First-principles data

Task: estimate the r2SCAN+rVV10 result for benzene adsorbed on bare anatase TiO2(101) (0.86 intact molecules per nm²).
Answer: shortest C_ads–Ti_surf bond distance 3.03 Å

Task: estimate the B2GP-PLYP-D3(BJ)//ωB97X-D3(BJ) result for the breakup of a free Al(CF3) molecule into atomic aluminum and CF3⁻ on electron capture (remark: not checked against measurements).
Answer: thermochemical threshold at 0 K 1.35 eV

Q: What does DD-PBE0 give for oxygen interstitial (O_i) in a-In-Ga-Zn-O with In:Ga:Zn = 4:2:3 (at a site where it rests at charge 0 as a peroxide ion, with O bonded to Zn at 1.91 Å, Zn at 2.05 Å, and O bonded to In at 2.13 Å, In at 2.28 Å, In at 2.52 Å, Fermi level at the conduction band minimum, against ½O2) (remark: a learned potential made the glass; not checked against measurements, and a related check on crystals missed; a single hole may be bound too weakly; one site in one model)?
A: The E_f (q = -1) is 0.84 eV.

Task: estimate the r2SCAN with HSE06 band edges result for P on F's site in rhombohedral YOF (space group R-3m) (remark: such peaks were too low in GaN).
Answer: PL band maximum ħω_max for radiative capture of a VBM hole in charge state 0 2.25 eV

Task: estimate the HSE06 on r2SCAN geometries result for a Ga atom (neighbours O at 1.86, 1.87, 1.92 and 1.96 Å; nearest metal Ga at 2.87 Å; 2.26 Å from the defect) at an O vacancy (charge +2; the missing O was bonded to 1 In and 2 Ga; nearest metals Ga at 2.3 Å, In at 2.3 Å, Ga at 2.8 Å, Ga at 3.2 Å and Ga at 3.2 Å) in amorphous In-Ga-Zn-O (In:Ga:Zn = 1:3:2) (remark: such values missed their lab check; a learned potential made the glass).
Answer: ⁷¹Ga NMR quadrupolar coupling parameter C_Q 58.3 MHz and quadrupolar asymmetry parameter η_Q 0.08

Q: What does r2SCAN+rVV10 give for t-Hf0.5Zr0.5O2:Yb (P42/nmc) with 18.8% Yb on the cation sublattice and 4.69% charge-compensating V_O on the O sublattice (stress-free, Hf13Zr13Yb6O61 SQS supercell, one configuration) (remark: nearer to cubic than to tetragonal)?
A: The crystal volume per cation-sublattice site is 33.50 Å^3.

Q: What does PBE0-D3(BJ)/SMD//B3LYP-D4 give for the breaking of the Si-O bond in a cluster model of SiO2, SiF3-OSi(OH)F2, on reaction with H3PO4 in the aqueous phase (1 M etchant, 3 more waters treated explicitly, associative channel) (remark: this method missed its lab check; the vibrations don't confirm a saddle)?
A: The G(TS1) − G(separated reactants) for Si–O bond formation with H transfer at 25 °C is 26.5 kJ mol⁻¹.

Task: estimate the CCSD(T)//ωB97X-D3(BJ) result for the dissociative attachment process e + VO2Br → O⁻ + VOBr in the gas phase (remark: not checked against measurements; some of this molecule's thresholds have a large triples correction).
Answer: thermochemical threshold at 0 K 4.39 eV